Computed values

We ran LC-ωPBE-D3(BJ)/SMD//B3LYP-D4 with no outer waters and a literature proton hydration energy on the ionization equilibrium [Ru(C₂HO₄)(H₂O)₅]⁺ ⇌ H⁺ + [Ru(C₂O₄)(H₂O)₄] + H₂O in aqueous media (ligand, in any protonation state: oxalate) (remark: the same calculation in ωB97M-V/SMD missed its lab check; the method's mean absolute error on like measurements is 4.1 log units) and found that its ionisation constant pKa at 25 °C is -0.8.
We ran DFT (PBEsol) on fcc Au symmetric tilt Σ5 (210)/[001] GB with B solute (one solute atom per 0.76 nm²) (remark: only its sign in r2SCAN was checked against measurements) and found that its Rice-Wang change in cleavage work per impurity atom (negative when embrittling), impurity left in place on cleavage is 0.29 eV.